We ran r²SCAN on Ga2AlInSc4N8 in P2/m and found that its formation energy is -1.20 eV/atom. When Nb substituting for Zr in ZrSeF2 in P4/mmm (1 in 8) is calculated with GGA-PBE, the theoretical widest gap near the Fermi level is 0.311 eV and the theoretical gap between filled and empty levels is 0.000 eV. When an InSc3N4(110) slab in P4/mmm (t_film = 9.1 Å) is calculated with GGA-PBE, the ionization potential is 3.93 eV. We ran HSE06@PBE on a ferroelectric orthorhombic ZrO2(100) slab (t_film = 10.5 Å) (remark: doubtful: the cells may differ in a second way, such as a distortion that only some of them made, so their differences needn't come from the stated change) and found that its electron affinity is 3.08 eV. When ZrO2 (phase not stated) is measured, the electron affinity is 2.5 eV.